Calculations on Mg₂AsI (space group R3m) with PBE yield a cell volume per atom of 33.1 A^3/atom. With PBEsol, we obtain for Bi_Cd in defect chalcopyrite cadmium aluminum selenide (space group I4̄) (1 in every 5 substituted) a total magnetic moment per cell of 0.999 μ_B and a maximum spin magnetic moment on a single atom of 0.267 μ_B.